Computed values

- Sn₁₂GeSiO₁₆ in P3m1, trigonal: r²SCAN lattice constant a 7.388 Å, lattice constant c 11.96 Å
- CsKZn₂As₂(112̄0) surface in P3̄m1, trigonal, 8.4 Å slab: r²SCAN theoretical smallest direct gap 1.481 eV
- Ca3Mg4 in P63/m: r2SCAN+D3(BJ) theoretical band gap 0.0 eV
- Li₂MnTeO₆ in R3, rhombohedral, substitutional vanadium impurity at the Te site, 1 out of 4: r²SCAN lattice constant a 4.961 Å, lattice constant c 13.09 Å, mean distance from the doped site to its 6 nearest neighbours 1.906 Å, change in volume per atom -0.749 %
- MgCd₂Zn₃S₆ in P3m1, trigonal: AM05 theoretical widest gap near the Fermi level 1.609 eV, theoretical gap between filled and empty levels 1.609 eV
- SnSeTe in Pnma: MS2 density of states within about 0.4 eV of the Fermi level 0.202 states/eV per atom
- VMo in Pm3̄m, cubic: LDA density of states within about 0.4 eV of the Fermi level 0.871 states/eV per atom
- Zr₄Al(110) surface in I4/m, tetragonal, 14.9 Å slab: LDA (remark: doubtful: it includes the strain energy of another functional's geometry) surface energy 2.3 J/m²